| Formula | Symmetry | Theory | Computed minimum direct energy gap [eV] |
|---|---|---|---|
| perovskite RbCaH3 | - | PBEsol+D3(BJ) | 2.997 |
| monoclinic In3AlP2Sb2 | Cm, no. 8 | HSE06 hybrid DFT | 0.689 |